DFT-HSE06 run on monoclinic O4WZn, P at the Zn position, 1 in 8 (remark: doubtful: two programs disagree under PBEsol) finished: highest spin moment of any atom = 0.442 μ_B
DFT (LDA) run on CaMnF6 in C2/m finished: highest spin moment of any atom = 2.784 μ_B
DFT-PBEsol run on Cd4MnS4Se (100) in I-4, 9.2 Å film finished: highest spin moment of any atom = 4.020 μ_B
vdW-DF run on Li2RuSnO6 in Pnn2, (100) surface, 9.8 Å film (remark: doubtful: the smearing may have much effect on the result) finished: highest spin moment of any atom = 1.686 μ_B
DFT-r2SCAN run on thortveitite-type In2O7Si2, W at the Si position, 1 in 6 (remark: doubtful: the result may have an error that comes from the set-up or the analysis) finished: highest spin moment of any atom = 0.795 μ_B
DFT-PBEsol run on CuO6Ta2 in P-1, Ti at the Ta position, 1 in 8 (remark: not the ground state) finished: highest spin moment of any atom = 0.473 μ_B
DFT-r2SCAN run on La2Co2O5 in C2/c finished: highest spin moment of any atom = 2.490 μ_B
BEEF-vdW run on CrF6La in Fm-3m finished: highest spin moment of any atom = 2.801 μ_B
LDA+U run on GaO3V (010) in Cmcm, 12.1 Å film (remark: not the ground state) finished: highest spin moment of any atom = 1.875 μ_B
vdW-DF run on HfO4V in P21/c finished: highest spin moment of any atom = 0.979 μ_B
DFT-PBEsol run on Cr2O8Sr3 in R-3m (remark: doubtful: differences from other cells or methods may come from unequal k-meshes, smearings or other settings) finished: highest spin moment of any atom = 0.765 μ_B
optB88-vdW run on baddeleyite (O2Zr), vanadium at the Zr position, 1 in 8 (remark: doubtful: differences from other cells or methods may come from unequal k-meshes, smearings or other settings) finished: highest spin moment of any atom = 0.929 μ_B
HSE12 run on MnPZr (010) in Pnma, 3.6 Å film (remark: doubtful: the result may owe much to the strain of another method's geometry) finished: highest spin moment of any atom = 3.670 μ_B
vdW-DF-C09 run on Cl6Mg2Mn in C2/m, two-dimensional structure, 2 layers finished: highest spin moment of any atom = 4.593 μ_B
DFT-PBEsol run on Ni2Yb in Fd-3m, neutral Yb vacancy defect, 24-atom cell finished: highest spin moment of any atom = 0.171 μ_B
DFT-PBEsol run on I5K2Mn (100) in I4mm, 12.5 Å film finished: highest spin moment of any atom = 3.817 μ_B
DFT-HSE06 run on TmVO4 in I41/amd, (100) surface, 3.5 Å film finished: highest spin moment of any atom = 1.965 μ_B
GAM run on FeO6Ra2Ta in Fm-3m (remark: not the ground state) finished: highest spin moment of any atom = 4.009 μ_B
LDA+SOC run on Cl4Pa in I41/amd finished: highest spin moment of any atom = 0.381 μ_B, largest single-atom μ_orb (magnitude) = 0.982 μ_B
DFT-HSE06 run on Hf3MnN (110) in Cmcm, 9.3 Å film finished: highest spin moment of any atom = 4.403 μ_B
DFT-PBEsol run on F6InMnV (11-20) in P312, 8.2 Å film finished: highest spin moment of any atom = 4.356 μ_B
DFT-r2SCAN run on Na2CoF2Cl2 in C2/m finished: highest spin moment of any atom = 2.671 μ_B
r2SCAN+rVV10 run on Cs2Mn3Se4 in Ibam (remark: not the ground state) finished: highest spin moment of any atom = 4.506 μ_B
PBEsol+SOC run on ClPrTe in P4/nmm finished: highest spin moment of any atom = 1.932 μ_B, largest single-atom μ_orb (magnitude) = 1.775 μ_B
AM05 run on delafossite CuLaO2 in R-3m, As at the Cu position, 1 in 8 (remark: doubtful: differences from other cells or methods may come from unequal k-meshes, smearings or other settings) finished: highest spin moment of any atom = 0.598 μ_B
DFT-r2SCAN run on Ga2MnO8W in Cmmm finished: highest spin moment of any atom = 2.602 μ_B
DFT-HSE06 run on Cu2FeSnS4 in P-42m finished: highest spin moment of any atom = 3.499 μ_B
DFT-HSE06 run on In4IrSc5 (110) in P4/mmm, 6.7 Å film (remark: doubtful: a missing or small moment may come from starting with too little spin, or none) finished: highest spin moment of any atom = 0.145 μ_B
DFT-PBEsol run on CoI2O6 in P21 finished: highest spin moment of any atom = 2.469 μ_B
DFT-r2SCAN run on akimotoite (MgSiO3) in R-3, Hf substituting for Mg, 1 in 14 (remark: doubtful: differences from other cells or methods may come from unequal k-meshes, smearings or other settings) finished: highest spin moment of any atom = 0.819 μ_B
DFT-r2SCAN run on Cl6Cs2MnTl (110) in Fm-3m, 7.5 Å film finished: highest spin moment of any atom = 3.742 μ_B
PBEsol+U+SOC run on Ag2Cr2S6Sb in C2/m finished: highest spin moment of any atom = 3.091 μ_B, largest single-atom μ_orb (magnitude) = 0.029 μ_B